[HSE06 on r2SCAN+rVV10 geometries] h-BN-like ZnO with 25% Cd substitution on the cation sublattice, layers constrained to be planar, film constrained in plane to the (0001) net of the wurtzite phase, equibiaxial strain 0%, alloy modeled by one Zn36Cd12O48 SQS (remark: not checked against measurements): ΔEv (Ev minus that of the wurtzite film, anion-referenced) = 0.02 eV, conduction-band edge referenced to that of the wurtzite film, with anion-site alignment = 0.36 eV
[HSE06 on r2SCAN+rVV10 geometries] layered hexagonal (held flat) AlN with Y on 33.3% of the cation sites, clamped to the wurtzite phase's (0001) plane at -1% biaxial strain, one quasi-random Al32Y16N48 cell (remark: not checked against measurements): ΔEv (Ev minus that of the wurtzite film, anion-referenced) = 0.61 eV, conduction-band edge referenced to that of the wurtzite film, with anion-site alignment = -0.36 eV